First-principles data

1. NaPO3NH3 in P63, interstitial N: r²SCAN with HSE06 band edges (+/0) charge transition level above the VBM 2.21 eV, (+/0) charge transition level below the CBM 4.85 eV, (0/-) charge transition level above the VBM 3.67 eV, (0/-) charge transition level below the CBM 3.40 eV, (-/3-) charge transition level above the VBM 5.13 eV, (-/3-) charge transition level below the CBM 1.94 eV
2. RhV2S6 in C2/m: r²SCAN+rVV10 interlayer distance in the bulk crystal 5.80 angstrom, closest interlayer contact distance 3.33 angstrom
3. ScTi4N5 in Immm, (001) surface, ending in half a plane of ScN over TiN: DFT-r2SCAN vacuum work function 1.98 eV
4. ZrPdCuSi2 in I-4m2, dilute P solute: DFT-r2SCAN (remark: it replaces Si) ΔH_soln (at solute saturation) 0.75 eV, solute-induced volume change -1.4 Å³ per solute atom